We ran PBEsol on the (110) face of β-Co2As2O7 (space group C2/m) (5.0 Å film) and found that its net magnetic moment is 0.55 μB per atom.